Calculated properties

compound & case & theory & remark & result \\
\hline
the reaction CCHCHCHCHCC* → CCHCHCCHCC* + H* on Ru(10-15) & - & harmonic transition-state theory on r2SCAN+rVV10//rev-vdW-DF2 & the same calculation in rev-vdW-DF2 missed its lab check on barriers & log10 of the forward rate constant in s⁻¹ (200 °C) 9.7; log10 of the forward rate constant in s⁻¹ (300 °C) 10.4; log10 of the forward rate constant in s⁻¹ (400 °C) 10.9; log10 of the backward rate constant in s⁻¹ (300 °C, per site at unit coverages) 4.4 \\
BH* → B* + H* on F-precovered Mo(110) (10.7 F/nm²) & surface cell area 1.12 nm² & harmonic transition-state theory on optB88-vdW//rev-vdW-DF2 & the same calculation in rev-vdW-DF2 missed its lab check on clean surfaces' barriers; the layer rearranges into a higher form than its reference, and a lower one may exist; the layer has a lower arrangement that the search missed; the barrier may be too high, as the path starts above the reactants' lowest state & log10 of the forward rate constant in s⁻¹ (200 °C) 4.8; log10 of the forward rate constant in s⁻¹ (300 °C) 6.2; log10 of the forward rate constant in s⁻¹ (400 °C) 7.1 \\
Rh(CH3)F5* + H* → RhF5* + CH4* on Rh(111) & - & harmonic transition-state theory on optB88-vdW//rev-vdW-DF2 & the same calculation in rev-vdW-DF2 missed its lab check on barriers; the saddle is only one stage's, and another may be higher; a much lower path may exist; DFT didn't follow the whole path & log10 of the forward rate constant in s⁻¹ (200 °C, per site at unit coverages) -0.3; log10 of the forward rate constant in s⁻¹ (300 °C, per site at unit coverages) 2.0; log10 of the forward rate constant in s⁻¹ (400 °C, per site at unit coverages) 3.7; log10 of the backward rate constant in s⁻¹ (300 °C, per site at unit coverages) -4.1 \\